Calculated properties

With r²SCAN, we obtain for LuHf2O4(AsO4) [I-42m] a heat of formation of -3.16 eV/atom.
With r2SCAN+rVV10, we obtain for NbO2F [P3121] (no spin) a heat of formation of -3.11 eV/atom.
With r2SCAN+D4, we obtain for (P3N3Br6)(Br2) [Cm] a heat of formation of -0.33 eV/atom.
With r2SCAN+rVV10, we obtain for TlRhSn2S6 [P-31m] a heat of formation of -0.59 eV/atom.
Calculations on CsTlO2 [R3m] with r²SCAN yield a heat of formation of -1.03 eV/atom.
With r2SCAN+U, we obtain for CdNi2O3 [P-3m1] a heat of formation of -1.21 eV/atom.
Calculations on NaSiBO4 [I-4] with r²SCAN yield a heat of formation of -2.73 eV/atom.
Calculations on NbVF8 [Cmmm] with r2SCAN+U yield a heat of formation of -3.19 eV/atom.
Calculations on Li4RaBaTe4 [Cmmm] with HSEsol yield a heat of formation of -1.47 eV/atom.
Calculations on YbNi3Si2 [P6/mmm] with GGA-PBE yield a heat of formation of -0.64 eV/atom.
With r²SCAN, we obtain for K2Pt2In [C2/c] a heat of formation of -0.34 eV/atom.
In experiments on VI2 (hexagonal, P-3m1), the formation enthalpy is -263.59 kJ/mol (298 K). With r²SCAN, we obtain for VI2 [Pnma] a heat of formation of -0.82 eV/atom.
With r²SCAN, we obtain for Na2LiVH6 [P21/c] a heat of formation of -0.23 eV/atom.
With r²SCAN, we obtain for NaAgMnTe2 [P3m1] a heat of formation of -0.63 eV/atom.
With r²SCAN, we obtain for RbK3Br4 [Pm-3m] a heat of formation of -1.98 eV/atom.
Calculations on Cs3Bi2 [P63mc] with GGA-PBEsol yield a heat of formation of -0.37 eV/atom.
With r2SCAN+rVV10, we obtain for Co3O2(BO3) [Pbam] a heat of formation of -1.64 eV/atom.
With r²SCAN, we obtain for CsTi2Cl7 [P2/c] a heat of formation of -2.05 eV/atom.
Calculations on Ba2YSc3O8 [P4/mmm] with GGA-PBE yield a heat of formation of -3.30 eV/atom.
With r2SCAN+rVV10, we obtain for Rb5I3BrCl [Imm2] a heat of formation of -1.86 eV/atom.
With r2SCAN+U, we obtain for V8O9 [P-1] a heat of formation of -2.24 eV/atom.
With r2SCAN+rVV10, we obtain for Cs2HgCdCl6 [Fm-3m] a heat of formation of -1.68 eV/atom.
With r2SCAN+rVV10, we obtain for TaO2F [Pnma] a heat of formation of -3.21 eV/atom.
Calculations on Ba2PtO2 [I4/mmm] with HSE yield a heat of formation of -2.04 eV/atom.
With GGA-PBE, we obtain for ScB2C4 [Pmc21] a heat of formation of -0.27 eV/atom.
Calculations on S3I [C2/m] with r2SCAN+D4 yield a heat of formation of 0.07 eV/atom.
Calculations on La2TeO6 [P-3m1] with GGA-PBE yield a heat of formation of -2.37 eV/atom.
With r²SCAN, we obtain for KNaBe2F6 [C2/m] a heat of formation of -3.34 eV/atom.
With r²SCAN, we obtain for MgScTe2 [R3m] a heat of formation of -1.09 eV/atom.
Calculations on U(OH)3Cl [R3m] with r2SCAN+rVV10 yield a heat of formation of -1.92 eV/atom.
Calculations on GdRhF6 [R-3] with r²SCAN yield a heat of formation of -3.03 eV/atom.
Calculations on LuRu3B [Pm-3m] with r²SCAN yield a heat of formation of -0.34 eV/atom.